DFT results

## bare CoSi2(111) slab whose topmost trilayer is Si–Co–Si, surface Co atom (bonded to 7 Si, and to Se of the adsorbate; 0.5 Å below the adsorbate-free surface's top heavy atom) beside reacted H2Se (split into HSe (on Co and Si) and H (on Co)), adsorbate coverage of 0.91 per nm²
RPBE ΔSCF on r2SCAN+rVV10 geometries results
remark: its lab check passed, but had no case like this; its calibration, in a metal, may not carry over; other products may be lower
E_B(Co 2p3/2) (E_F = 0, calibrated to one experimental line): 778.39 eV